W-decorated Σ11 (113)[1-10] STGB of FCC Rh, substituting for Rh, 2.78 solute atoms per nm²
functional: r²SCAN
remark: the solute's site lies off the boundary plane
shortest W-Rh distance: 2.62 Å
Bader charge of the W solute: 1.18 e
expansion normal to the boundary, relative to the clean one: 0.02 Å